First-principles data

Formula	Symmetry	Functional	Volume [Å³ per atom]
Eu2HfO4	P21/c	GGA-PBE	15.3